PbCu(AsO4)(OH) (Pnma): theory against experiment

Density: calculated: DFT (r2SCAN) 6.56 g/cm³ | expt.: 6.4 g/cm³ (duftite)